Calculated properties

- Ru(CH2CHCHCH2)* → Ru(CH2CHCHCH)* + H* on Ru(0001) precovered with 11.8 O/nm², slab cell with a surface area of 1.02 nm²: optB88-vdW//rev-vdW-DF2 (remark: this method puts whole depositions too far uphill) reaction energy for separately adsorbed reactants and products 0.88 eV
- reaction Si(CH3)(N(CH3)2)* → SiN(CH3)2* + CH3* on Mo(110): r2SCAN+rVV10//rev-vdW-DF2 (remark: not checked against measurements) reaction energy for separately adsorbed reactants and products -0.31 eV